Computed values

At the DLPNO-CCSD(T)/CBS//B3LYP-D4 plus ωB97M-V/SMD solvation level, Si-H bond cleavage in SiH(GeH$_{3}$)(OH)-H (SiGe cluster model) by aqueous HF$_{2}$⁻ (associative pathway, 3 additional explicit waters, etchant concentration 1 mol/L) (remark: this method missed its lab check; the change with temperature is unreliable) shows a base-10 logarithm of the per-bond Eyring rate in s⁻¹ at 80 °C and an etchant concentration of 1 mol L⁻¹ of 1.7. At the r²SCAN-D4/SMD//B3LYP-D4 level, Ge–Ge bond oxidation in Ge(GeH$_{3}$)(OH)F-GeH$_{3}$ (a germanium cluster model) by H$_{2}$O$_{2}$ in aqueous solution (3 additional explicit water molecules, 1 M etchant, stepwise oxidation) (remark: this method missed its lab check; the change with temperature is unreliable; ωB97M-V's barriers for Ge and SiGe are far above those from measured etch rates) shows a base-10 logarithm of the per-bond Eyring rate in s⁻¹ at 80 °C and an etchant concentration of 1 mol L⁻¹ of 0.9. At the LC-ωPBE-D3(BJ)/SMD//B3LYP-D4 level, the aqueous cleavage of the Si-Ge bond of SiH2-Ge on an edge of a ten-atom cage cut from silicon and capped with H, as on a (100) face, with Si elsewhere (a cluster model of SiGe) by OH⁻ (3 further explicit waters, etchant at 1 mol/L, direct path with no adduct) (remark: this method missed its lab check; the change with temperature is unreliable; ωB97M-V's barriers for Ge and SiGe are far above those from measured etch rates) shows a base-10 logarithm of the per-bond Eyring rate in s⁻¹ at 80 °C and an etchant concentration of 1 mol L⁻¹ of 2.5. At the LC-ωPBE-D3(BJ)/SMD//B3LYP-D4 level, the reaction GeH$_{2}$(GeH$_{3}$)-GeH$_{3}$ + H2O (Ge-Ge cleavage, aqueous, Ge cluster model) (microsolvated by 4 additional waters, in pure water, direct adduct-free channel) (remark: this method missed its lab check; the change with temperature is unreliable; ωB97M-V's barriers for Ge and SiGe are far above those from measured etch rates) shows a log10 k (Eyring, per bond, k in s⁻¹, 80 °C, pure water) of -15.3 and a log10 k (Eyring, per bond, k in s⁻¹, 160 °C, pure water) of -11.8. According to r²SCAN-D4/SMD//B3LYP-D4, the aqueous oxidation of the Si-P bond of SiH2(OH)-PH2 (a cluster model of phosphorus-doped silicon) by H2O2 with NH3 (+3 explicit H2O, [preassociated etchant] = 1 M, stepwise oxidation) (remark: this method missed its lab check; the change with temperature is unreliable) has a log10 of the pseudo-first-order Eyring rate constant per bond in s⁻¹ at 80 °C and 1 mol/L preassociated etchant of 4.8. At the ωB97M-V/C-PCM//B3LYP-D4 level, SiGe etching by aqueous HF$_{2}$⁻ plus NH$_{4}$⁺ (cluster Ge(SiH$_{3}$)$_{3}$-SiH$_{3}$, Ge-Si bond broken) (extra explicit H2O: 3, etchant: 1 mol/L, preassociated, pathway: direct, no adduct) (remark: this method missed its lab check; the change with temperature is unreliable; ωB97M-V's barriers for Ge and SiGe are far above those from measured etch rates) shows a log10 of the pseudo-first-order Eyring rate constant per bond in s⁻¹ at 80 °C and 1 mol/L preassociated etchant of -16.8. According to ωB97M-V/C-PCM//B3LYP-D4, the aqueous cleavage of the Si-Ge bond of SiH(GeH3)2-GeH3 (a cluster model of SiGe) by HF with H3O⁺ (3 further explicit waters, etchant at 1 mol/L, its parts already together, direct path with no adduct) (remark: this method missed its lab check; the change with temperature is unreliable; a lower path may exist; ωB97M-V's barriers for Ge and SiGe are far above those from measured etch rates) has a log10 of the pseudo-first-order Eyring rate constant per bond in s⁻¹ at 80 °C and 1 mol/L preassociated etchant of -13.5. According to r²SCAN-D4/SMD//B3LYP-D4, aqueous-phase Zr–O bond breaking by the OH⁻ anion in zirconium silicate modeled by the Zr(OSiH$_{3}$)$_{2}$(OH)-OSiH$_{3}$ cluster (3 additional explicit water molecules, 1 M etchant, hydrolysis) (remark: this method missed its lab check; the change with temperature is unreliable; the vibrations don't confirm a saddle; the metal has fewer neighbors than in many solids, so may react far more easily than its film; the metal may hold too few waters; ωB97M-V's barriers on metals are below measured ones; forms with a further bridge, which can be much lower, were left out) has a base-10 logarithm of the per-bond Eyring rate in s⁻¹ at 80 °C and an etchant concentration of 1 mol L⁻¹ of 5.1. At the LC-ωPBE-D3(BJ)/SMD//B3LYP-D4 level, the aqueous cleavage of the Cd-Se bond of Cd(OH)(H2O)2-SeH (a cluster model of CdSe) by water (3 further explicit waters, in pure water, hydrolysis) (remark: this method missed its lab check; the change with temperature is unreliable; the metal has fewer neighbors than in many solids, so may react far more easily than its film; the metal may hold too few waters; ωB97M-V's barriers on metals are below measured ones) shows a log10 k (Eyring, per bond, k in s⁻¹, 80 °C, pure water) of 3.6 and a log10 k (Eyring, per bond, k in s⁻¹, 160 °C, pure water) of 3.6. At the PBE0-D3(BJ)/SMD//B3LYP-D4 level, the aqueous-phase hydrolysis of the Si-O linkage by H$_{3}$O⁺ in the Si(OH)F$_{2}$-OSiH$_{3}$ cluster representing SiO$_{2}$ (associative pathway, 6 additional explicit waters, etchant concentration 1 mol/L) (remark: this method missed its lab check; the change with temperature is unreliable; probably too high, as the hydronium must stay beside the bond) shows a base-10 logarithm of the per-bond Eyring rate in s⁻¹ at 80 °C and an etchant concentration of 1 mol L⁻¹ of 2.5 and a base-10 logarithm of the per-bond Eyring rate in s⁻¹ at 160 °C and an etchant concentration of 1 mol L⁻¹ of 2.3. At the ωB97M-V/C-PCM//B3LYP-D4 level, the cleavage of the Si–Si bond in the Si cluster model Si(OH)$_{3}$-SiH$_{2}$F by aqueous HF$_{2}$⁻ (associative pathway, 3 additional explicit waters, etchant concentration 1 mol/L) (remark: this method missed its lab check; the change with temperature is unreliable) shows a base-10 logarithm of the per-bond Eyring rate in s⁻¹ at 80 °C and an etchant concentration of 1 mol L⁻¹ of 3.3. At the ωB97M-V/C-PCM//B3LYP-D4 level, aqueous-phase Cl$_{2}$ oxidation of the Ge-H bond in the GeH(GeH$_{3}$)$_{2}$-H cluster model of Ge (+3 explicit H2O, 1 M etchant, 1-step oxidation) (remark: this method missed its lab check; the change with temperature is unreliable; rough, as its top isn't a saddle; ωB97M-V's barriers for Ge and SiGe are far above those from measured etch rates) shows a base-10 logarithm of the per-bond Eyring rate in s⁻¹ at 80 °C and an etchant concentration of 1 mol L⁻¹ of 5.0. According to LC-ωPBE-D3(BJ)/SMD//B3LYP-D4, the aqueous cleavage of the Si-N bond of SiF3-N(CH3)SiH3 (a cluster model of SiCN) by water (helped by H3PO4) (3 further explicit waters, etchant at 1 mol/L, associative path) (remark: this method missed its lab check; the change with temperature is unreliable; ωB97M-V's Si-N barriers are far below those from measured etch rates) has a base-10 logarithm of the per-bond Eyring rate in s⁻¹ at 80 °C and an etchant concentration of 1 mol L⁻¹ of 4.9 and a base-10 logarithm of the per-bond Eyring rate in s⁻¹ at 160 °C and an etchant concentration of 1 mol L⁻¹ of 5.8. According to ωB97M-V/C-PCM//B3LYP-D4, HF-induced Si-Br cleavage in Si(SiH$_{3}$)$_{3}$-Br (halogen-etched Si cluster model, aqueous) (associative pathway, 6 additional explicit waters, etchant concentration 1 mol/L) (remark: this method missed its lab check; the change with temperature is unreliable; rough, as its top isn't a saddle) has a base-10 logarithm of the per-bond Eyring rate in s⁻¹ at 80 °C and an etchant concentration of 1 mol L⁻¹ of 4.5. At the r²SCAN-D4/SMD//B3LYP-D4 level, the aqueous cleavage of the Zr-O bond of Zr(OH)3-OZr(OH)3 (a cluster model of ZrO2) by acetic acid (3 further explicit waters, etchant at 1 mol/L, a path on which the metal first binds the new group) (remark: this method missed its lab check; the change with temperature is unreliable; the metal has fewer neighbors than in many solids, so may react far more easily than its film; the metal may hold too few waters; ωB97M-V's barriers on metals are below measured ones; forms with a further bridge, which can be much lower, were left out) shows a base-10 logarithm of the per-bond Eyring rate in s⁻¹ at 80 °C and an etchant concentration of 1 mol L⁻¹ of 6.2. According to ωB97M-V/C-PCM//B3LYP-D4, the Si-Si bond oxidation of SiH$_{3}$-SiH$_{3}$ (silicon cluster model) by H$_{2}$O$_{2}$ in aqueous solution (4 additional explicit water molecules, 1 M etchant, stepwise oxidation) (remark: this method missed its lab check; the change with temperature is unreliable) has a base-10 logarithm of the per-bond Eyring rate in s⁻¹ at 80 °C and an etchant concentration of 1 mol L⁻¹ of -8.2. At the ωB97M-V/C-PCM//B3LYP-D4 level, the aqueous cleavage of the Ge-Ge bond of Ge(OGeH3)2(GeH3)-GeH3 (a cluster model of germanium under its native oxide) by HF (3 further explicit waters, etchant at 1 mol/L, associative path) (remark: this method missed its lab check; the change with temperature is unreliable; rough, as its top isn't a saddle; ωB97M-V's barriers for Ge and SiGe are far above those from measured etch rates) shows a base-10 logarithm of the per-bond Eyring rate in s⁻¹ at 80 °C and an etchant concentration of 1 mol L⁻¹ of -10.5. According to ωB97M-V/SMD//B3LYP-D4, the aqueous oxidation of the Ge-Ge bond of GeH3-GeH3 (a cluster model of germanium) by peracetic acid (+3 explicit H2O, 1 M etchant, 1-step oxidation) (remark: this method missed its lab check; the change with temperature is unreliable; B3LYP-D4 and ωB97M-V disagree, so the saddle may be misplaced; probably too high, as this functional overestimates saddles with a long O-O bond; ωB97M-V's barriers for Ge and SiGe are far above those from measured etch rates) has a base-10 logarithm of the per-bond Eyring rate in s⁻¹ at 80 °C and an etchant concentration of 1 mol L⁻¹ of -11.1. At the LC-ωPBE-D3(BJ)/SMD//B3LYP-D4 level, Si–C bond cleavage by aqueous HF$_{2}$⁻ in the low-k organosilicate cluster model Si(OH)$_{3}$-CH$_{3}$ (no further explicit waters, etchant at 1 mol/L, associative path) (remark: this method missed its lab check; the change with temperature is unreliable; B3LYP-D4 and ωB97M-V disagree, so the saddle may be misplaced; with so few waters the barrier may be far off) shows a base-10 logarithm of the per-bond Eyring rate in s⁻¹ at 80 °C and an etchant concentration of 1 mol L⁻¹ of -10.4. At the ωB97M-V/C-PCM//B3LYP-D4 level, the aqueous oxidation of the Ga-P bond of Ga(OH)2(H2O)-PH2 (a cluster model of GaP) by H2O2 (4 further explicit waters, etchant at 1 mol/L, multistep oxidation) (remark: this method missed its lab check; the change with temperature is unreliable; probably too high, as this functional overestimates saddles with a long O-O bond; the metal has fewer neighbors than in many solids, so may react far more easily than its film; the metal may hold too few waters; ωB97M-V's barriers on metals are below measured ones) shows a base-10 logarithm of the per-bond Eyring rate in s⁻¹ at 80 °C and an etchant concentration of 1 mol L⁻¹ of -3.0. At the ωB97M-V/C-PCM//B3LYP-D4 level, F⁻-induced Hf–O bond scission in the HfO$_{2}$ model cluster Hf(OH)F$_{2}$-OHf(OH)$_{3}$ in water (1 M etchant, 3 more waters treated explicitly, bond from the metal to the incoming group forms first) (remark: this method missed its lab check; the change with temperature is unreliable; the metal has fewer neighbors than in many solids, so may react far more easily than its film; the metal may hold too few waters; ωB97M-V's barriers on metals are below measured ones; forms with a further bridge, which can be much lower, were left out) shows a base-10 logarithm of the per-bond Eyring rate in s⁻¹ at 80 °C and an etchant concentration of 1 mol L⁻¹ of -0.1. According to LC-ωPBE-D3(BJ)/SMD//B3LYP-D4, the Si–N bond-breaking reaction between H$_{3}$PO$_{4}$ and Si(NH$_{2}$)$_{2}$(OH)-NHSiH$_{3}$ (silicon nitride in the cluster approximation) under aqueous conditions (associative pathway, 4 additional explicit waters, etchant concentration 1 mol/L) (remark: this method missed its lab check; the change with temperature is unreliable; probably overstates the barrier, as another protonated group would leave first; ωB97M-V's Si-N barriers are far below those from measured etch rates) has a base-10 logarithm of the per-bond Eyring rate in s⁻¹ at 80 °C and an etchant concentration of 1 mol L⁻¹ of 8.2 and a base-10 logarithm of the per-bond Eyring rate in s⁻¹ at 160 °C and an etchant concentration of 1 mol L⁻¹ of 8.8. At the LC-ωPBE-D3(BJ)/SMD//B3LYP-D4 level, acid-mediated (H$_{3}$O⁺) hydrolytic scission of the Si–O bond in aqueous Si(OH)$_{3}$-OAl(OH)$_{2}$(H$_{2}$O) (a molecular model of aluminum silicate) (associative pathway, 3 additional explicit waters, etchant concentration 1 mol/L) (remark: this method missed its lab check; the change with temperature is unreliable; the metal has fewer neighbors than in many solids, so may react far more easily than its film; the metal may hold too few waters; forms with a further bridge, which can be much lower, were left out) shows a base-10 logarithm of the per-bond Eyring rate in s⁻¹ at 80 °C and an etchant concentration of 1 mol L⁻¹ of 2.6 and a base-10 logarithm of the per-bond Eyring rate in s⁻¹ at 160 °C and an etchant concentration of 1 mol L⁻¹ of 3.4. According to PBE0-D3(BJ)/SMD//B3LYP-D4, the aqueous cleavage of the Ge-Si bond of GeH2(SiH3)-SiH3 (a cluster model of SiGe) by HF2⁻ (2 further explicit waters, etchant at 1 mol/L, direct path with no adduct) (remark: this method missed its lab check; the change with temperature is unreliable; ωB97M-V's barriers for Ge and SiGe are far above those from measured etch rates) has a base-10 logarithm of the per-bond Eyring rate in s⁻¹ at 80 °C and an etchant concentration of 1 mol L⁻¹ of -12.3.